1. Co(C3H4N2)2(OH)(H2O)2⁺ (aq), trigonal bipyramidal, quartet, ligand bound by 2 ring N, protonated at ring N ×2; ligand, in any protonation state: imidazole: B3LYP-D4/C-PCM with 12 explicit outer waters average Co–N(ring) bond length 2.042 angstrom, mean Co–OH bond distance 1.964 angstrom, average Co–O distance to the coordinated water molecules 2.229 angstrom, number of hydrogen bonds donated to outer-sphere water molecules 5, nHB accepted from outer-shell waters 3